Compound, Space group, Case, Functional, Remark, Result, experiment
Si6C5Ge, P-4m2, -, r²SCAN, -, unit-cell edge length a 3.165 Å; lattice constant c 13.94 Å, -
MnP-type WP, Pnma, "In substituting for W, 1 in 16", r2SCAN+rVV10, -, "near-Fermi-level density of states (DOS, window half-width ≈ 0.4 eV) 0.438 states/eV per atom", -
Ga5Co4Mn, P4/mmm, -, r²SCAN, doubtful, E_f -0.18 eV/atom, -
PtLi2F6, P42/mnm, "neutral vacancy on the Pt sublattice (VPt), 36-atom cell", PBEsol, -, net μ_spin per cell 4 μ_B; largest atomic spin magnetic moment 0.480 μ_B, -
Sb2Se3, P21/m, "(010) surface, 4.0 Å film", SOGGA, -, CBM depth below vacuum 3.68 eV, Sb2Se3 (Pnma): electron affinity = 4.15 eV
AgMgCsS2, Cmme, "neutral Mg-on-Ag antisite (MgAg), 30-atom cell, from the pure elements", HSE06, doubtful: it includes the strain energy of another functional's geometry, defect formation energy 0.64 eV, -
Zn2SSe, P1, -, HSE06, -, theoretical largest gap near E_F 2.635 eV; theoretical energy separation between the highest filled and lowest empty states 2.635 eV, -
InZnZr2, -, "thin (100)-oriented layer, about 11 Å thick ({110} on the underlying tetragonal axes)", PBEsol, -, "near-Fermi-level density of states (DOS, window half-width ≈ 0.2 eV) 1.021 states/eV per atom", -
RaSb2O6, P-31m, "Ge substituting for Sb (GeSb), 1 in 12", LDA, -, net μ_spin per cell 1.003 μ_B; largest atomic spin magnetic moment 0.110 μ_B, -
HgMgO2, C2/c, "(001) facet, 5.3 Å film", HISS, -, theoretical direct band gap 4.997 eV, -
SrPt6Ga4, P-6m2, "neutral C interstitial, 33-atom cell", HISS, -, "near-Fermi-level density of states (DOS, window half-width ≈ 0.4 eV) 0.284 states/eV per atom", -
In2STe2, Imm2, "(100) facet, 6.5 Å film", PBEsol, -, CBM depth below vacuum 4.30 eV, -